- surface-bound Ru(CH$_2$C(CH)CH$_2$)(CO)$_3$ on ruthenium (0001): r2SCAN+rVV10//rev-vdW-DF2 (remark: the same calculation in rev-vdW-DF2 missed its lab check; a ligand is bound by another atom than usual) formation energy (reference phases: Ru(s), CH$_4$(g), H$_2$O(g), H$_2$(g)) 7.27 eV
- CH3CNHCH adsorbed on Rh(111): rev-vdW-DF2 (remark: this method missed its lab check) E$_{form}$ (ref. CH$_4$(g), NH$_3$(g), H$_2$(g)) 2.47 eV
- amorphous InGaZnO$_4$ containing an Cl_i defect, at a site where it rests at charge -1 as a chloride ion, with Cl bonded to Zn at 2.39 Å, In at 2.70 Å, Zn at 2.71 Å, In at 2.83 Å, Fermi level at the conduction band minimum, against ½Cl2: DD-PBE0 (remark: a learned potential made the glass; not checked against measurements; one site in one model; includes a lasting rearrangement of the glass) E$_{form}$, charge state -1 -1.27 eV
- an O vacancy near the interface of amorphous Al2O3 on amorphous InGaZn4O7, 3.7 Å into the amorphous InGaZn4O7 from interface 1, at a site bonded to 1 In + 3 Zn, Fermi level at the VBM of amorphous InGaZn4O7, against O2 molecules: HSE06 (remark: one site in one model; not converged with the cell's size; a lower structure may be missing; not checked against measurements) E$_{form}$(q = +2) -1.05 eV
- CHCCH adsorbed on Si-terminated TaSi2(10-12): r2SCAN+rVV10//rev-vdW-DF2 (remark: the same calculation in rev-vdW-DF2 missed its lab check; the surface itself rearranges) formation energy relative to CH$_4$(g) and H$_2$(g) 3.49 eV
- atomic Si adsorbed on Si-terminated tetragonal MoSi2(112) precovered with 4.8 Si per nm², 1.24 nm² cell: RPBE//rev-vdW-DF2 (remark: the same calculation in rev-vdW-DF2 missed its lab check on clean surfaces; an adsorbed state may be short-lived) formation energy relative to SiH$_4$(g) and H$_2$(g) 0.05 eV, E$_{ads}$ − E$_{ads}$(clean surface), positive if weaker 0.03 eV
- Ru vacancy in amorphous Ru$_{50}$Zr$_{50}$, mean over sites: RPBE on r2SCAN geometries (remark: not checked against measurements; a learned potential made the glass; sites were chosen for an easy hop of the host's atom) defect formation energy with the Ru chemical potential taken from bulk Ru 0.93 eV
- cyclo[CH$_2$CHCHCHCHCH]* on Mo(110): rev-vdW-DF2 (remark: this method missed its lab check) formation energy relative to CH$_4$(g) and H$_2$(g) 3.98 eV
- Ni(CO) on Ni/Si-terminated NiSi(111): rev-vdW-DF2 (remark: this method missed its lab check) formation energy (reference phases: Ni(s), CH$_4$(g), H$_2$O(g), H$_2$(g)) 0.39 eV
- amorphous indium gallium zinc oxide (In:Ga:Zn = 3:1:1 in atomic ratio) with interstitial oxygen, at a site where it rests at charge 0 as a peroxide ion, with O bonded to In at 2.11 Å, In at 2.11 Å, and O bonded to Zn at 2.06 Å, In at 2.15 Å, Fermi level at the conduction band minimum, against ½O2: HISS (remark: a learned potential made the glass; not checked against measurements, and a related check on crystals missed; one site in one model) E$_{form}$, charge state 0 0.58 eV, E$_{form}$, charge state -2 -1.77 eV
- N$_2$_i molecule in a-In-Ga-Zn-O at an In:Ga:Zn atomic ratio of 2:1:2, at a site beside a void where it rests at charge 0 as an N2 molecule, with N bonded to no metal, and N bonded to Zn at 2.34 Å, Fermi level at the conduction band minimum, against N2 gas: HSE06 (remark: a learned potential made the glass; not checked against measurements; without dispersion; one site in one model) E$_{form}$, charge state 0 1.72 eV
- Ni(CH3CH(CH3)NCHCHNC(CH3)CH3)(iPr-dad) adsorbed on Ni(111), iPr-dad: 1,4-diisopropyl-1,4-diazabutadiene: optB88-vdW//rev-vdW-DF2 (remark: the same calculation in rev-vdW-DF2 missed its lab check) formation energy (reference phases: Ni(s), CH$_4$(g), NH$_3$(g), H$_2$(g)) 12.40 eV